First-principles data

r2SCAN predicts that Al6 Fe5(001) (Immm) has a surface formation energy of 1.85 J m⁻². r2SCAN+rVV10 predicts that As1 Te2 Y3 (I4/mmm) has a G of 40 GPa and a Young's modulus of 100 GPa. r2SCAN+U predicts that Ca16Cr15MoO48 (P-1) has a formation energy per atom of -2.66 eV atom⁻¹. HSE06 gives K1 S2 Sc1 (R-3m) a theoretical smallest direct band-gap energy Eg,dir of 3.72 eV. r2SCAN predicts that Cu1 Er1 Pb1(0001) (P63mc) has a surface formation energy of 1.41 J m⁻². r2SCAN gives Cu16 In1 La7 O32(10-1) (C2) a surface formation energy of 1.23 J m⁻². r2SCAN+rVV10 gives Ca3 Cu2 P4 Sn2 (P-3m1) a formation energy per atom of -0.81 eV atom⁻¹. RPBE gives Ba1 Pt1 Sn3 (I4mm) a RPBE-calculated hydrogen adsorption energy ΔE_H* of 0.01 eV and a RPBE-calculated ΔE_ads(H) − ΔE_ads(OH) of 0.28 eV.